Calculated properties

compound; system; theory; remark; site-to-site standard deviation of the initial-state Ti 2p binding energy shift [eV]
monoclinic HfO2(010) sandwiched between TiN(001) electrodes; mean line of the regular Ti atoms inside the electrode in a stack; PBEsol on r2SCAN geometries; "one small model of the interface; the stack has a lower, rebuilt form"; 0.02